First-principles data

Within AM05, VRuTaO6 (P42nm) is found to have a largest spin moment on one atom of 0.002 μB.
beta-arsenic telluride was studied in rVV10 (remark: doubtful: the gap is so narrow that the bands may be crossed or inverted), where its theoretical band gap equals 0.1 eV. Measurements on As2Te3 (C2/m) find a band gap of 1.0 eV (298 K).
InGaAlSb3 (Cc) was studied in r2SCAN meta-GGA, where its theoretical smallest direct gap equals 0.736 eV.
PdPt3Ni4Ge2Si2 (I4mm) was studied in r2SCAN meta-GGA, where its density equals 11.92 g/cm³, its mean distance to the nearest neighbour equals 2.342 Å, its lattice constant a equals 5.075 Å, its lattice constant c equals 12.20 Å, its mean distance from Pt to its 13 nearest neighbours equals 2.817 Å and its mean distance from Pd to its 13 nearest neighbours equals 2.784 Å.
CsYZnSe3 (Cmcm) was studied in r2SCAN meta-GGA (remark: without LO-TO splitting), where its top optical phonon equals 238 cm⁻¹.
Within AM05, alpha-titanium (P63/mmc) ((10-10) biaxial strain, ε = -1.2%) is found to have a lowest optical phonon at the zone centre (negative if imaginary) of 126.2 cm⁻¹.
Within HSE06 hybrid DFT, YCuAl5 (P4/mmm) is found to have a density of states within about 0.2 eV of the Fermi level of 0.278 states/eV per atom.
Nb4TaCN4 (P-6m2) was studied in HSE06 hybrid DFT, where its energy of formation equals -1.1 eV per atom.
Within DFT-LDA, HfV2S4Se2 (P-3m1) (with the lattice vectors of HfZr2S4Se2) is found to have a density of states within about 0.2 eV of the Fermi level of 0.634 states/eV per atom, a spin polarisation near the Fermi level of 86.75 % and a largest spin moment on one atom of 1.187 μB.
Within PET-OMAD-S+D3(BJ) (machine-learned potential), AgIn3Sb2Te2 (P-4m2) ((001) biaxial strain, ε = +2%) is found to have a volume of 33 Å³ per atom.
Within SCAN, Pt4BP (P4/mmm) is found to have a density of states within about 0.2 eV of the Fermi level of 0.283 states/eV per atom.
Within MACE-MPA-0 (machine-learned potential), beta1-trinickel silicide (remark: without LO-TO splitting) is found to have a top optical phonon of 300 cm⁻¹.
Within SevenNet-l3i5 (machine-learned potential), MgMo2Pt3 (P4/mmm) is found to have a lowest optical phonon at the zone centre (negative if imaginary) of 56.57 cm⁻¹.
Sn2HfGeN4 (Cm) (uniaxially strained by +1% along [010]) was studied in DFT (PBEsol) (remark: without LO-TO splitting), where its top optical phonon equals 768 cm⁻¹.
Within DFT-LDA, Cs3RbS2 (P-4m2) (under 0.5 GPa) is found to have a lowest optical phonon at the zone centre (negative if imaginary) of 46.81 cm⁻¹, a mean electronic relative permittivity of 3.816, a long-wavelength refractive index (mean over directions) of 1.954 and a birefringence (extraordinary less ordinary index) of -0.001.
Within DFT (PBEsol), Na5PS (P4/mmm) is found to have a shear modulus (Hill average) of 19.47 GPa, a Young's modulus (Hill average) of 47.62 GPa, an elastic constant C11 of 61.20 GPa, an elastic constant C12 of 6.57 GPa and an elastic constant C13 of 19.83 GPa.
Within MACE-MPA-0 (machine-learned potential), TbCo2B2 (I4/mmm) (remark: not the ground state) is found to have a lowest optical phonon at the zone centre (negative if imaginary) of 140.4 cm⁻¹.
SnGeSeTe (Pmc21) was studied in HSE06 hybrid DFT, where its theoretical smallest direct gap equals 0.987 eV.
Within SCAN+rVV10, Li2InGaS4 (I-4) is found to have a theoretical smallest direct gap of 3.105 eV.
Within HSE06+D3, AuAlS2 (Pccm) is found to have a lattice constant a of 4.693 Å, a lattice constant b of 6.439 Å, a lattice constant c of 6.023 Å, a density of 5.257 g/cm³, a mean distance to the nearest neighbour of 2.288 Å and a mean distance from S to its 3 nearest neighbours of 2.291 Å.
Within HSE06 hybrid DFT, BaPt2Ni (R-3m) is found to have a density of states within about 0.2 eV of the Fermi level of 0.409 states/eV per atom and a mean Fermi velocity of 6.555 10⁵ m/s.
Within DFT (PBEsol), PbSnTeSe (P21/m) is found to have a volume of 30 Å³ per atom.
SrAg2Al3 (P6/mmm) was studied in DFT-LDA, where its density of states within about 0.2 eV of the Fermi level equals 0.291 states/eV per atom.
Within PET-OMat-S (machine-learned potential), Ti3Zn2Ga (P4/mmm) (remark: without LO-TO splitting) is found to have a top optical phonon of 249 cm⁻¹.
ZnLa2 (Cmcm) was studied in HSE06 hybrid DFT, where its density of states within about 0.2 eV of the Fermi level equals 0.915 states/eV per atom.
Ca2AuO2Br (R-3m) was studied in HSE06 hybrid DFT, where its energy of formation equals -2.1 eV per atom.
Ni6In2C (Fm-3m) was studied in DFT-LDA, where its energy of formation equals -0.2 eV per atom.
Within HSE06 hybrid DFT, KNa4CuO2Se (P4/mmm) (uniaxially strained by -1.5% along [001]) is found to have a theoretical band gap of 2.9 eV.
Within PET-MAD-S 1.6 (machine-learned potential), Lu4Te5S (Pm) is found to have an energy of formation of -1.7 eV per atom.
Within PET-OMAD-S (machine-learned potential), Rh2IrAl3 (P4/mmm) is found to have a volume of 13 Å³ per atom.
Within DFT-LDA, PdPtSb (F-43m) is found to have a volume of 19 Å³ per atom.
TaNb2Si2C5 (P3m1) was studied in r2SCAN meta-GGA, where its density equals 6.337 g/cm³, its mean distance to the nearest neighbour equals 1.978 Å, its lattice constant a equals 3.250 Å, its lattice constant c equals 13.84 Å and its mean distance from the Ta site to its 4 nearest neighbours equals 2.057 Å.